Q: What does HSE06 on r2SCAN geometries give for an O atom (bonded to 2 In and 2 Ga; 3.25 Å from the defect) at an O vacancy holding two H (charge +2; as one H on metal and a hydroxyl; the missing O was bonded to 3 In and 1 Ga; nearest metals In at 2.1 Å, Ga at 2.2 Å, In at 2.2 Å, In at 2.5 Å and In at 3.4 Å) in amorphous In-Ga-O with In:Ga = 3:1 (remark: such values missed their lab check; a learned potential made the glass)?
A: The quadrupole coupling C_Q of ¹⁷O is 0.97 MHz.

Task: estimate the LAK on r2SCAN geometries result for an O atom (bonded to 1 In, 1 Ga and 2 Zn; 2.95 Å from the defect) at an O vacancy (charge 0; the missing O was bonded to 2 In and 1 Zn; nearest metals Zn at 1.3 Å, In at 2.1 Å, In at 2.2 Å, Ga at 2.9 Å and Ga at 3.0 Å) in amorphous indium gallium zinc oxide with an atomic ratio of In:Ga:Zn = 2:1:3 (remark: such values missed their lab check; a learned potential made the glass).
Answer: quadrupole coupling C_Q of ¹⁷O 1.93 MHz

Task: estimate the DFT-r2SCAN result for an O atom (bonded to 2 In and 2 Ga; 2.78 Å from the defect) at interstitial H (charge -1; as H on metal; nearest metals Ga at 1.8 Å, In at 2.0 Å, In at 2.7 Å, Ga at 3.2 Å and In at 3.4 Å) in amorphous In-Ga-O with In:Ga = 1:2 (remark: such values missed their lab check; a learned potential made the glass; usually not the lowest form at this charge).
Answer: quadrupole coupling C_Q of ¹⁷O -1.92 MHz and field-gradient asymmetry η 0.74

Task: estimate the HSE06 on r2SCAN geometries result for an O atom (neighbours Ga at 1.91 Å (which has 4 O), In at 2.20 Å (5 O), In at 2.30 Å (6 O), In at 2.50 Å (6 O); 2.46 Å from the defect) at an O vacancy holding one H (charge +1; as H on metal; the missing O was bonded to 2 In and 1 Ga; nearest metals In at 2.0 Å, Ga at 2.0 Å, In at 2.1 Å, Ga at 3.2 Å and Zn at 3.6 Å) in amorphous indium gallium zinc oxide with an atomic ratio of In:Ga:Zn = 2:1:2 (remark: such values missed their lab check; a learned potential made the glass; includes a lasting rearrangement of the glass).
Answer: quadrupole coupling C_Q of ¹⁷O -2.46 MHz and field-gradient asymmetry η 0.35

Task: estimate the LAK on r2SCAN geometries result for an O atom (of a hydroxyl; neighbours In at 2.07 Å (which has 5 O), In at 2.15 Å (6 O); H at 0.989 Å; 0.99 Å from the defect) at interstitial H (charge +1; as a hydroxyl; nearest metals Zn at 2.4 Å, In at 2.6 Å, In at 2.7 Å, In at 2.7 Å and Zn at 3.0 Å) in amorphous In-Zn oxide (In:Zn = 2:1) (remark: such values missed their lab check; a learned potential made the glass; includes a lasting rearrangement of the glass; the sign means little, as η is near 1).
Answer: quadrupole coupling C_Q of ¹⁷O 5.82 MHz and field-gradient asymmetry η 1

Q: What does HSE06 on r2SCAN geometries give for an O atom (bonded to 3 In and 1 Ga; 3.26 Å from the defect) at an O vacancy with one H 2.2 Å away (charge -1; as H on metal; the missing O was bonded to 2 In and 1 Zn; the metals nearest to the vacant site are In at 1.6 Å, Zn at 1.7 Å, In at 2.4 Å, Ga at 3.3 Å and In at 3.5 Å) in amorphous indium gallium zinc oxide with an atomic ratio of In:Ga:Zn = 3:1:1 (remark: such values missed their lab check; a learned potential made the glass; it may ionize in a larger cell; metals trap two of the electrons, and in HSE06 such forms are almost never as stable as charge +1)?
A: The quadrupole coupling C_Q of ¹⁷O is -2.08 MHz.

Task: estimate the DFT-r2SCAN result for an O atom (bonded to 2 In and 2 Zn; 2.86 Å from the defect) at an O vacancy holding one H (charge -1; as H on metal; the missing O was bonded to 3 In and 1 Zn; nearest metals In at 2.2 Å, In at 2.2 Å, Zn at 2.3 Å, In at 2.3 Å and In at 3.1 Å) in amorphous In-Zn-O with In:Zn = 1:2 (remark: such values missed their lab check; a learned potential made the glass; it may ionize in a larger cell; metals trap two of the electrons, and in HSE06 such forms are almost never as stable as charge +1).
Answer: quadrupole coupling C_Q of ¹⁷O -2.67 MHz and field-gradient asymmetry η 0.62

Task: estimate the LAK on r2SCAN geometries result for an O atom (bonded to 1 In and 2 Ga; to 1 In, 2 Ga and 1 Zn without the defect; 3.69 Å from the defect) at interstitial H (charge +1; as a hydroxyl; nearest metals Zn at 2.3 Å, Zn at 2.4 Å, Zn at 2.5 Å, Zn at 2.6 Å and In at 2.8 Å) in amorphous indium gallium zinc oxide with an atomic ratio of In:Ga:Zn = 1:3:6 (remark: such values missed their lab check; a learned potential made the glass; includes a lasting rearrangement of the glass).
Answer: quadrupole coupling C_Q of ¹⁷O 4.17 MHz